With r2SCAN, we obtain for LiNi4O5 [#87] a formation enthalpy of -1.30 eV/atom.
With r2SCAN+D3, we obtain for NSO3F3 [P1] a formation enthalpy of -0.93 eV/atom.
With r2SCAN, we obtain for La3Pd3AsP2 [#194] a formation enthalpy of -1.42 eV/atom.
Calculations on TaI5 [#12] with r2SCAN+rVV10 yield a formation enthalpy of -0.53 eV/atom. In the lab, TaI5 (phase not stated) shows a formation enthalpy of -79.7 kcal/mol (298 K).
Calculations on Zr3TaNi2 [Fmm2] with PBE yield a formation enthalpy of -0.28 eV/atom.
Calculations on K2Cd2Te3 [#36] with r2SCAN yield a formation enthalpy of -0.84 eV/atom.
With r2SCAN, we obtain for lacunar spinel AlMo4S8 [#216] a formation enthalpy of -1.01 eV/atom.
With r2SCAN+D4, we obtain for (SCl2)(POCl3) [#2] a formation enthalpy of -0.86 eV/atom.
Calculations on BaRu2Sn2 [#70] with r2SCAN yield a formation enthalpy of -0.27 eV/atom.
With HSE06, we obtain for BeB2C2 [#9] a formation enthalpy of -0.11 eV/atom.
With r2SCAN, we obtain for U3GeN4 [P4/mmm] a formation enthalpy of -1.41 eV/atom.
With r2SCAN+U, we obtain for Mn2FeGaO6 [#146] a formation enthalpy of -1.92 eV/atom.